First-principles data

r²SCAN on r²SCAN+rVV10 geometries gives one Kr atom in hydrogenated amorphous silicon carbonitride (a-SiCN:H, 39 at.% H, Si36N22C28H54 cell) (at one cell's bottleneck, in a ring of 13 Si, 10 C and 3 N atoms, centred 1.66 Å from the nearest atom of the undisturbed glass, closest contact Kr to H 2.51 Å) (remark: not checked against measurements; the glass is a bond-switching model) a permeation activation energy EP (maximum along the most favorable pathway through the glass, measured from the free gas) of 1.17 eV and an Ea for diffusion (highest transition state on the easiest route through the glass vs. the most stable site) of 1.18 eV.

r²SCAN+rVV10 predicts that one HCl molecule in amorphous organosilicate dielectric (SiCOH) containing one -CH3 group per silicon atom (simulated as Si22C22O33H66) (at one cell's bottleneck, centred 1.96 Å from the nearest atom of the undisturbed glass, closest contact H to O 1.68 Å) (remark: not checked against measurements; the glass is a bond-switching model; one of the path's saddles is unconfirmed, so the barrier may be too low; a lower path may be missing) has a permeation activation energy EP (maximum along the most favorable pathway through the glass, measured from the free gas) of 0.03 eV, an Ea for diffusion (highest transition state on the easiest route through the glass vs. the most stable site) of 0.48 eV and a zero-point contribution to the permeation barrier of 0.06 eV.

r²SCAN on r²SCAN+rVV10 geometries predicts that one CO2 molecule in organosilicate glass (SiCOH) with CH2 as a quarter of its bridges (modelled as Si32C16O48H32) (at one cell's bottleneck, in a ring of 8 Si and 8 O atoms, centred 2.13 Å from the nearest atom of the undisturbed glass, closest contact O to H 2.10 Å) (remark: not checked against measurements; the glass is a bond-switching model) has a permeation activation energy EP (maximum along the most favorable pathway through the glass, measured from the free gas) of 0.38 eV and an Ea for diffusion (highest transition state on the easiest route through the glass vs. the most stable site) of 0.55 eV.

r²SCAN on r²SCAN+rVV10 geometries predicts that one H2 molecule in amorphous HfO2 network (at one cell's bottleneck, in a ring of 4 Hf and 4 O atoms, centred 1.61 Å from the nearest atom of the undisturbed glass, closest contact H to O 1.82 Å) (remark: not checked against measurements; a learned potential made the glass; for the intact gas, which may also react with the glass) has a permeation activation energy EP (maximum along the most favorable pathway through the glass, measured from the free gas) of 2.06 eV and an Ea for diffusion (highest transition state on the easiest route through the glass vs. the most stable site) of 1.82 eV.

r²SCAN+rVV10 gives one triplet O2 molecule in a-SiO2 (normal density, bond-switching model) (at one cell's bottleneck, in a ring of 7 Si and 7 O atoms, centred 2.36 Å from the nearest atom of the undisturbed glass, closest contact O to O 2.48 Å) (remark: this method missed its lab check on average over such films; the glass is a bond-switching model; the search can miss sites where the gas takes an electron or reacts) a permeation activation energy EP (maximum along the most favorable pathway through the glass, measured from the free gas) of 0.68 eV, an Ea for diffusion (highest transition state on the easiest route through the glass vs. the most stable site) of 0.98 eV and a zero-point contribution to the permeation barrier of 0.05 eV.

r²SCAN+rVV10 predicts that one Ne atom in amorphous Si4O5N2 network (remark: not checked against measurements; a learned potential made the glass; in some cells the top is approximate, as no saddle converged, or the barrier is only a lower bound for its path) has a median Ea for permeation (highest transition state on the easiest route through the glass vs. the free gas, n = 5 cells) of 0.65 eV, an E_perm incl. ZPE (top of easiest path through the glass vs. free gas, median of 5 cells) of 0.68 eV, a diffusion energy barrier ΔE_diff (top of the easiest pathway through the glass, with the lowest-energy site as zero), median value for 5 cells of 0.81 eV and a migration energy Em including zero-point energy (highest point of the easiest path across the glass, relative to the most stable site, 5-cell median) of 0.84 eV.

rev-vdW-DF2 on r²SCAN+rVV10 geometries gives one NO molecule in fluorinated silicate glass (SiOF) containing 7 at.% F (Si36F8O68 cell) (at one cell's bottleneck, in a ring of 7 Si and 7 O atoms, centred 2.09 Å from the nearest atom of the undisturbed glass, closest contact O to O 2.61 Å) (remark: not checked against measurements; the glass is a bond-switching model; the search can miss sites where the gas takes an electron or reacts) a permeation activation energy EP (maximum along the most favorable pathway through the glass, measured from the free gas) of 0.50 eV and an Ea for diffusion (highest transition state on the easiest route through the glass vs. the most stable site) of 0.74 eV.

r²SCAN+rVV10 gives one HCl molecule in hydrogenated amorphous silicon carbide (a-SiC:H, 42 at.% H, Si40C44H60 cell) (at one cell's bottleneck, centred 1.82 Å from the nearest atom of the undisturbed glass, closest contact H to H 1.23 Å) (remark: not checked against measurements; the glass is a bond-switching model; for the intact gas, which may also react with the glass; a lower path may be missing) a permeation activation energy EP (maximum along the most favorable pathway through the glass, measured from the free gas) of 1.16 eV, an Ea for diffusion (highest transition state on the easiest route through the glass vs. the most stable site) of 1.47 eV and a zero-point contribution to the permeation barrier of 0.06 eV.

rev-vdW-DF2 on r²SCAN+rVV10 geometries predicts that one H2 molecule in OH-containing amorphous SiO2 (OH/Si molar ratio 1/6, cell composition Si36O75H6) (at one cell's bottleneck, in a ring of 9 Si and 9 O atoms, centred 1.75 Å from the nearest atom of the undisturbed glass, closest contact H to H 2.06 Å) (remark: not checked against measurements; the glass is a bond-switching model) has a permeation activation energy EP (maximum along the most favorable pathway through the glass, measured from the free gas) of 0.38 eV and an Ea for diffusion (highest transition state on the easiest route through the glass vs. the most stable site) of 0.52 eV.

r²SCAN+rVV10 predicts that one CH4 molecule in hydrogenated a-Si containing 10 atomic percent hydrogen (represented by H12Si108) (at one cell's bottleneck, in a ring of 9 Si atoms, centred 1.64 Å from the nearest atom of the undisturbed glass, closest contact H to H 1.96 Å) (remark: not checked against measurements; a learned potential made the glass; bonds of the glass change; a lower path may be missing) has a permeation activation energy EP (maximum along the most favorable pathway through the glass, measured from the free gas) of 5.93 eV, an Ea for diffusion (highest transition state on the easiest route through the glass vs. the most stable site) of 5.88 eV and a zero-point contribution to the permeation barrier of 0.09 eV.

rev-vdW-DF2 on r²SCAN+rVV10 geometries predicts that one Cl2 molecule in SiOCN (amorphous, 11 at% H, model formula Si40O40N18C10H14) (remark: not checked against measurements; the glass is a bond-switching model; for the intact gas, which may also react with the glass; may be too low, as a cell with no path isn't counted) has a median Ea for permeation (highest transition state on the easiest route through the glass vs. the free gas, n = 2 cells) of 0.55 eV and a diffusion energy barrier ΔE_diff (top of the easiest pathway through the glass, with the lowest-energy site as zero), median value for 2 cells of 1.09 eV.

PBE0-D3(BJ) on r²SCAN+rVV10 geometries gives one triplet O2 molecule in SiBCN (amorphous, 8 at% H, model formula Si28B24N54C8H10) (at one cell's bottleneck, centred 0.59 Å from the nearest atom of the undisturbed glass, closest contact O to Si 1.92 Å) (remark: not checked against measurements; the glass is a bond-switching model; bonds of the glass change; the search can miss sites where the gas takes an electron or reacts; for the intact gas, which may also react with the glass; the gas reacts beyond the saddle; counted from a lower form of the glass; the gas is partly an ion, which semilocal DFT favours; some of the gas's spin passes to the glass; another electronic state may be lower) a permeation activation energy EP (maximum along the most favorable pathway through the glass, measured from the free gas) of 2.49 eV and an Ea for diffusion (highest transition state on the easiest route through the glass vs. the most stable site) of 2.63 eV.

r²SCAN+rVV10 predicts that one H2 molecule in amorphous AlN network (at one cell's bottleneck, in a ring of 3 Al and 3 N atoms, centred 1.74 Å from the nearest atom of the undisturbed glass, closest contact H to N 1.70 Å) (remark: not checked against measurements; a learned potential made the glass; for the intact gas, which may also react with the glass) has a permeation activation energy EP (maximum along the most favorable pathway through the glass, measured from the free gas) of 4.43 eV, an Ea for diffusion (highest transition state on the easiest route through the glass vs. the most stable site) of 3.80 eV and a zero-point contribution to the permeation barrier of 0.27 eV.

r²SCAN on r²SCAN+rVV10 geometries predicts that one CO molecule in B- and P-doped silica glass with B:P:Si = 3:2:14 (simulated as Si28B6P4O75) (at one cell's bottleneck, in a ring of 5 Si, 1 B, 1 P and 7 O atoms, centred 2.26 Å from the nearest atom of the undisturbed glass, closest contact C to B 2.58 Å) (remark: not checked against measurements; the glass is a bond-switching model) has a permeation activation energy EP (maximum along the most favorable pathway through the glass, measured from the free gas) of 0.88 eV and an Ea for diffusion (highest transition state on the easiest route through the glass vs. the most stable site) of 0.92 eV.

rev-vdW-DF2 on r²SCAN+rVV10 geometries predicts that one N2 molecule in amorphous Al2O3 network (at one cell's bottleneck, in a ring of 5 Al and 5 O atoms, centred 1.66 Å from the nearest atom of the undisturbed glass, closest contact N to Al 2.02 Å) (remark: not checked against measurements; a learned potential made the glass; bonds of the glass change; for the intact gas, which may also react with the glass; the gas is partly an ion, which semilocal DFT favours; a lower path may be missing) has a permeation activation energy EP (maximum along the most favorable pathway through the glass, measured from the free gas) of 5.02 eV and an Ea for diffusion (highest transition state on the easiest route through the glass vs. the most stable site) of 4.11 eV.

rev-vdW-DF2 on r²SCAN+rVV10 geometries gives one H2 molecule in amorphous Ga2O3 network (at one cell's bottleneck, in a ring of 4 Ga and 4 O atoms, centred 1.56 Å from the nearest atom of the undisturbed glass, closest contact H to O 1.94 Å) (remark: not checked against measurements; a learned potential made the glass; for the intact gas, which may also react with the glass) a permeation activation energy EP (maximum along the most favorable pathway through the glass, measured from the free gas) of 1.83 eV and an Ea for diffusion (highest transition state on the easiest route through the glass vs. the most stable site) of 1.70 eV.

r²SCAN on r²SCAN+rVV10 geometries gives one CO2 molecule in phosphosilicate glass with one P to eight Si (modelled as Si32P4O74) (remark: not checked against measurements; the glass is a bond-switching model; in some cells what the saddle joins is unconfirmed, or the barrier is only a lower bound for its path) a median Ea for permeation (highest transition state on the easiest route through the glass vs. the free gas, n = 5 cells) of 1.01 eV and a diffusion energy barrier ΔE_diff (top of the easiest pathway through the glass, with the lowest-energy site as zero), median value for 5 cells of 1.19 eV.

r²SCAN+rVV10 gives one HCl molecule in hydrogenated amorphous silicon carbonitride (a-SiCN:H, 21 at.% H, Si46N32C26H28 cell) (remark: not checked against measurements; the glass is a bond-switching model; for the intact gas, which may also react with the glass; may be too low, as a cell with no path isn't counted) a barrier to permeation (highest point of the easiest path through the glass, relative to the free gas, median from one cell) of 0.84 eV and a barrier to permeation with zero-point energy (highest point of the easiest path through the glass, relative to the free gas, median from one cell) of 0.88 eV.

r²SCAN+rVV10 predicts that one H2 molecule in amorphous TiSi2O6 network (at one cell's bottleneck, in a ring of 3 Ti, 3 Si and 6 O atoms, centred 2.16 Å from the nearest atom of the undisturbed glass, closest contact H to O 2.19 Å) (remark: not checked against measurements; a learned potential made the glass) has a permeation activation energy EP (maximum along the most favorable pathway through the glass, measured from the free gas) of 0.42 eV, an Ea for diffusion (highest transition state on the easiest route through the glass vs. the most stable site) of 0.56 eV and a zero-point contribution to the permeation barrier of 0.12 eV.

r²SCAN on r²SCAN+rVV10 geometries gives one H2 molecule in amorphous InGaZnO4 network (remark: not checked against measurements; a learned potential made the glass; for the intact gas, which may also react with the glass; in some cells a lower path may be missing, or the gas reacts beyond the saddle) a median Ea for permeation (highest transition state on the easiest route through the glass vs. the free gas, n = 5 cells) of 1.86 eV.

r²SCAN on r²SCAN+rVV10 geometries gives one triplet O2 molecule in carbon-doped oxide (SiCOH) with two CH3 for every three Si (amorphous Si27C18O45H54 model) (at one cell's bottleneck, centred 1.87 Å from the nearest atom of the undisturbed glass, closest contact O to H 2.54 Å) (remark: not checked against measurements; the glass is a bond-switching model; the search can miss sites where the gas takes an electron or reacts; what the saddle joins is unconfirmed) a permeation activation energy EP (maximum along the most favorable pathway through the glass, measured from the free gas) of 0.08 eV and an Ea for diffusion (highest transition state on the easiest route through the glass vs. the most stable site) of 0.10 eV.

PBE0-D3(BJ) on r²SCAN+rVV10 geometries predicts that one He atom in hydrogenated amorphous carbon (a-C:H) with 36% H (modelled as C96H54) (at one cell's bottleneck, in a ring of 21 C atoms, centred 1.48 Å from the nearest atom of the undisturbed glass, closest contact He to H 1.77 Å) (remark: not checked against measurements; the glass is a bond-switching model) has a permeation activation energy EP (maximum along the most favorable pathway through the glass, measured from the free gas) of 0.42 eV and an Ea for diffusion (highest transition state on the easiest route through the glass vs. the most stable site) of 0.47 eV.

r²SCAN+rVV10 gives one Xe atom in amorphous SiOC (9 at.% C, no H, modeled as Si42C10O64) (at one cell's bottleneck, in a ring of 12 Si, 1 C and 11 O atoms, centred 2.75 Å from the nearest atom of the undisturbed glass, closest contact Xe to O 2.95 Å) (remark: not checked against measurements; the glass is a bond-switching model; the top is approximate, as no saddle converged) a permeation activation energy EP (maximum along the most favorable pathway through the glass, measured from the free gas) of 0.33 eV, an Ea for diffusion (highest transition state on the easiest route through the glass vs. the most stable site) of 0.72 eV and a zero-point contribution to the permeation barrier of 0.01 eV.

rev-vdW-DF2 on r²SCAN+rVV10 geometries gives one triplet O2 molecule in organosilicate glass (SiCOH) with one methyl group to three Si (modelled as Si30C10O55H30) (at one cell's bottleneck, centred 1.77 Å from the nearest atom of the undisturbed glass, closest contact O to H 2.37 Å) (remark: not checked against measurements; the glass is a bond-switching model; the search can miss sites where the gas takes an electron or reacts) a permeation activation energy EP (maximum along the most favorable pathway through the glass, measured from the free gas) of 0.28 eV and an Ea for diffusion (highest transition state on the easiest route through the glass vs. the most stable site) of 0.48 eV.